{"formula": "m-zirconia", "case": "Al-on-Zr substitution neighboring a N-on-O substitution (Al(Zr)–N(O)), charge +1, spin 1/2, on the O site with 3 Zr at a mean 2.09 Å, about C1 symmetry, nucleus: O with 3 Zr at 2.11 to 2.23 Å and 1 Al at 2.41 Å, 2.7 Å from the atom with the most spin", "xc": "r2SCAN on HSE06 geometries", "remark": "this charge is never the stable one", "¹⁷O quadrupole coupling constant [MHz]": -0.32, "net unpaired spin inside the atomic Voronoi polyhedron [electrons]": 0.024}